Simulation summary

Ba2TmBiO6 (space group R-3) / DFT-PBE / ρ 7.78 g cm⁻³ / energy relative to competing phases -81 meV per atom
YMgIr4B4 (space group F222), no spin / DFT-r2SCAN / ρ 10.81 g cm⁻³ / cohesive energy per atom 6.58 eV per atom / density of states at the Fermi level 0.305 per eV per atom
TiNiCu (space group I4mm) / DFT-r2SCAN / ρ 7.46 g cm⁻³ / energy relative to competing phases -23 meV per atom / cohesive energy per atom 4.72 eV per atom / density of states at the Fermi level 0.43 per eV per atom
Hg3Al2Te6 (space group C2) / r²SCAN+rVV10 / ρ 6.48 g cm⁻³ / energy relative to competing phases 15 meV per atom / cohesive energy per atom 2.58 eV per atom
Lu5Nb3Ir6B4 (space group Pmmm) / DFT-r2SCAN / ρ 14.28 g cm⁻³ / energy relative to competing phases 56 meV per atom / cohesive energy per atom 6.89 eV per atom / density of states at the Fermi level 0.37 per eV per atom
SrAs (space group P-62m) / r²SCAN+rVV10 / ρ 4.42 g cm⁻³ / energy relative to competing phases -22 meV per atom / cohesive energy per atom 3.80 eV per atom
SiIF3 (space group P21/m) / r²SCAN+D4 / ρ 3.22 g cm⁻³ / energy relative to competing phases 30 meV per atom
Ag2NiCl6 (space group C2/m) / DFT-r2SCAN / ρ 4.16 g cm⁻³ / energy relative to competing phases 76 meV per atom / cohesive energy per atom 2.66 eV per atom